Simulation summary

We ran DFT (r2SCAN) on Ti on Hf's site near the interface of amorphous HfO2 on amorphous SiO2 (0.4 Å into the amorphous HfO2 from interface 2, at a site bonded to 7 O, Fermi level at the VBM of amorphous HfO2, against hcp Ti and hcp Hf) (remark: one site in one model; includes a wider rearrangement of the stack; not converged with the cell's size; not checked against measurements) and found that its formation energy (charge -3) is 12.04 eV and its formation energy (charge -4) is 16.48 eV.

We ran DFT (r2SCAN) on oxygen interstitial close to the amorphous Al2O3/amorphous InGaZnO4 interface (amorphous InGaZnO4 layer, 2.3 Å away from interface 1, bonded to 2 oxygen when the charge is +2, and to 2 gallium and 1 zinc when it is -2, Fermi level at the top of the valence band of amorphous InGaZnO4, with respect to O2 molecules) (remark: one site in one model; includes a wider rearrangement of the stack; the defect moves or rebonds away from this site; not converged with the cell's size; not checked against measurements) and found that its formation energy (charge -2) is 2.11 eV.

When the N2 interstitial in amorphous Ga2O3 (at a void-edge site hosting molecular N2 at q = 0, neither N coordinated to a metal, EF = EC, N2 gas reference) is calculated with HSE06 (relaxed in HSE06) (remark: a learned potential made the glass; not checked against measurements; without dispersion; one site in one model), the formation energy (charge 0) is 2.05 eV.

When ScHI2 adsorbed on Al/Sc-terminated Al3Sc(111) is calculated with optB88-vdW//rev-vdW-DF2 (remark: the same calculation in rev-vdW-DF2 missed its lab check), the formation energy (against Sc(s), HI(g) and H2(g)) is -5.59 eV.

We ran optB88-vdW//rev-vdW-DF2 on Ti(CH3CH(CH3)OH)(CH3CH(CH3)O)2N adsorbed on N/Ti-terminated TiN(100) (remark: the same calculation in rev-vdW-DF2 missed its lab check) and found that its formation energy (against Ti(s), CH4(g), H2O(g), NH3(g) and H2(g)) is 0.26 eV.

We ran rev-vdW-DF2 on SiF adsorbed on Mo(110) precovered with 14.3 Si per nm² (1.12 nm² cell) (remark: this method missed its lab check on clean surfaces) and found that its formation energy (against HF(g), SiH4(g) and H2(g)) is -1.42 eV and its change in adsorption energy from the clean surface (positive if weaker) is 1.24 eV.

When Ni(CH3C(O)CHC(CH2)O)(acac) adsorbed on Ni/Si-terminated NiSi(111) (acac: acetylacetonate) is calculated with optB88-vdW//rev-vdW-DF2 (remark: the same calculation in rev-vdW-DF2 missed its lab check; close to its periodic image, so may depend on the cell's size), the formation energy (against Ni(s), CH4(g), H2O(g) and H2(g)) is 7.00 eV.

When iPr-amd adsorbed on Co/Si-terminated CoSi2(110) (iPr-amd: N,N'-diisopropylacetamidinate) is calculated with RPBE//rev-vdW-DF2 (remark: the same calculation in rev-vdW-DF2 missed its lab check), the formation energy (against CH4(g), NH3(g) and H2(g)) is 8.41 eV.

When CHOH* on Si-terminated C54-TiSi2(111) is calculated with rev-vdW-DF2 (remark: this method missed its lab check), the formation energy (against CH4(g), H2O(g) and H2(g)) is 1.84 eV.

We ran r2SCAN+rVV10//rev-vdW-DF2 on adsorbed Co(NO) on Co(0001) (remark: the same calculation in rev-vdW-DF2 missed its lab check; a ligand is bound by another atom than usual) and found that its formation energy (against Co(s), NH3(g), H2O(g) and H2(g)) is 3.06 eV.

When SiH2I adsorbed on Ru/Si-terminated CsCl-type RuSi(110) precovered with 6.2 CO per nm² (cell cross-section 0.97 nm^2) is calculated with RPBE//rev-vdW-DF2 (remark: the same calculation in rev-vdW-DF2 missed its lab check on clean surfaces), the formation energy (against SiH4(g), HI(g) and H2(g)) is -0.72 eV and the change in adsorption energy from the clean surface (positive if weaker) is 0.70 eV.

When Al(CH3)F adsorbed on RhAl(110) exposing both Al and Rh atoms is calculated with rev-vdW-DF2 (remark: this method missed its lab check), the formation energy (against Al(s), CH4(g), HF(g) and H2(g)) is -2.47 eV.